First-principles data

Fe-Co-Ni compound FeCoNi (P3m1, no. 156)
functional: PBE
density of states N(E) averaged over approximately E_F ± 0.2 eV: 1.239 states/eV per atom
Fermi-surface average of v_F: 2.425 10⁵ m/s
spin polarization around the Fermi energy: -72.50 %
maximum site-projected spin moment: 2.496 μ_B

iron iridium nickel germanide (FeIr2Ni4Ge) (P4/mmm, no. 123), -1.5% equibiaxial strain in (100)
functional: PBE
density of states N(E) averaged over approximately E_F ± 0.2 eV: 0.829 states/eV per atom
spin polarization around the Fermi energy: -17.98 %
maximum site-projected spin moment: 2.837 μ_B
E_strained − E_unstrained: 7.345 meV per atom
mean in-plane stress σ_∥ (positive = tensile): -6.340 GPa

Ga2Se2Te (R3m, no. 160)
functional: r2SCAN+D3(BJ)
density of states N(E) averaged over approximately E_F ± 0.2 eV: 0.260 states/eV per atom

strontium hafnium ruthenium oxide (Sr2HfRuO6) (C2/m, no. 12), +3% equibiaxial strain in (001)
functional: r2SCAN
density of states N(E) averaged over approximately E_F ± 0.2 eV: 0.187 states/eV per atom
spin polarization around the Fermi energy: -100 %
maximum site-projected spin moment: 1.485 μ_B
E_strained − E_unstrained: 16.16 meV per atom
mean in-plane stress σ_∥ (positive = tensile): 7.027 GPa

Hf-Zr-Ni compound HfZrNi6 (P-6m2, no. 187), -1.5% equibiaxial strain in (10-10)
functional: vdW-DF-C09
density of states N(E) averaged over approximately E_F ± 0.2 eV: 0.241 states/eV per atom

SnMoS4 (P3m1), at 4 GPa
functional: AM05
density of states N(E) averaged over approximately E_F ± 0.2 eV: 0.200 states/eV per atom

MnGaAlS4, sheet, on the lattice of MnGaAlSe4
functional: PBEsol
density of states N(E) averaged over approximately E_F ± 0.2 eV: 0.253 states/eV per atom
spin polarization around the Fermi energy: 20.91 %
maximum site-projected spin moment: 3.941 μ_B

tantalum chromium carbide (Ta4CrC5) (R-3m, no. 166)
functional: WC
density of states N(E) averaged over approximately E_F ± 0.2 eV: 0.325 states/eV per atom
spin polarization around the Fermi energy: 10.36 %
maximum site-projected spin moment: 1.880 μ_B

I2N2NbSc (P-6m2, no. 187), -0.5% [0001] uniaxial strain
functional: PBE+D3(BJ)
density of states N(E) averaged over approximately E_F ± 0.2 eV: 0.602 states/eV per atom
E_strained − E_unstrained: 0.103 meV per atom
uniaxial stress σ (positive in tension): -0.283 GPa

GeSi5W3 (Cm, no. 8), -3% equibiaxial strain in (010)
functional: PBE
remark: doubtful
density of states N(E) averaged over approximately E_F ± 0.2 eV: 0.087 states/eV per atom

Ta-W compound TaW (Cmmm, no. 65)
functional: PBE
density of states N(E) averaged over approximately E_F ± 0.2 eV: 0.758 states/eV per atom
Fermi-surface average of v_F: 6.261 10⁵ m/s

In2BiF (P4/nmm), -0.8% biaxial strain in the (001) plane
functional: LDA
density of states N(E) averaged over approximately E_F ± 0.2 eV: 0.259 states/eV per atom
E_strained − E_unstrained: 0.704 meV per atom
mean in-plane stress σ_∥ (positive = tensile): -0.632 GPa

Ni-Cu compound NiCu3 (R-3m, no. 166), +1% (0001) biaxial strain, out-of-plane dimension fixed
functional: LDA
density of states N(E) averaged over approximately E_F ± 0.2 eV: 0.545 states/eV per atom
Fermi-surface average of v_F: 5.230 10⁵ m/s
E_strained − E_unstrained: 3.378 meV per atom
mean in-plane stress σ_∥ (positive = tensile): 4.677 GPa

ThSb2 (P4/nmm), on the lattice of ThBi2
functional: PBEsol
density of states N(E) averaged over approximately E_F ± 0.2 eV: 0.438 states/eV per atom

rubidium nitride (RbN2) (I4/mmm, no. 139)
functional: PBEsol
density of states N(E) averaged over approximately E_F ± 0.2 eV: 0.640 states/eV per atom
Fermi-surface average of v_F: 3.413 10⁵ m/s

vanadium tin selenide (VSn2Se6) (P-3m1, no. 164)
functional: PBE+D3(BJ)
density of states N(E) averaged over approximately E_F ± 0.2 eV: 0.359 states/eV per atom
spin polarization around the Fermi energy: 69.22 %
maximum site-projected spin moment: 1.397 μ_B

Au-Ag-In-Bi compound Au3Ag2In2Bi3 (C2/m, no. 12)
functional: PBEsol
remark: doubtful: the k-mesh, or the interpolation on it, may be too coarse
density of states N(E) averaged over approximately E_F ± 0.2 eV: 0.428 states/eV per atom

Ni2GeSi (Pmc21), +3% uniaxial strain along [001]
functional: SCAN
density of states N(E) averaged over approximately E_F ± 0.2 eV: 0.308 states/eV per atom

tungsten vanadium sulfide (WVS4) (P-6m2, no. 187), +0.5% [1-100] uniaxial strain
functional: PBE+D3(BJ)
density of states N(E) averaged over approximately E_F ± 0.2 eV: 0.305 states/eV per atom
spin polarization around the Fermi energy: -38.44 %
maximum site-projected spin moment: 0.698 μ_B
E_strained − E_unstrained: 0.233 meV per atom
uniaxial stress σ (positive in tension): 1.025 GPa

BaIr2P2 (I4/mmm)
functional: PBEsol
density of states N(E) averaged over approximately E_F ± 0.2 eV: 0.511 states/eV per atom
directionally averaged bare plasma frequency: 4.326 eV
basal-plane Drude plasma energy ħω_p: 4.290 eV
c-axis Drude plasma frequency: 4.397 eV
orientationally averaged ρλ figure of merit: 14.49 10⁻¹⁶ Ω m²
ρλ perpendicular to the c-axis: 14.84 10⁻¹⁶ Ω m²

CdSnP2 (P3m1), +1% uniaxial strain along [11-20]
functional: PBE+D3(BJ)
density of states N(E) averaged over approximately E_F ± 0.2 eV: 0.140 states/eV per atom

fluorite-type cobalt disilicide (Fm-3m, no. 225), +1.2% equibiaxial strain in (001)
functional: WC
density of states N(E) averaged over approximately E_F ± 0.2 eV: 0.355 states/eV per atom
Fermi-surface average of v_F: 7.246 10⁵ m/s

GaIn3NSb3 (Amm2, no. 38)
functional: rSCAN
density of states N(E) averaged over approximately E_F ± 0.2 eV: 0.207 states/eV per atom

half-Heusler BiCePt
functional: PBE
remark: doubtful
density of states N(E) averaged over approximately E_F ± 0.2 eV: 2.451 states/eV per atom
spin polarization around the Fermi energy: 91.40 %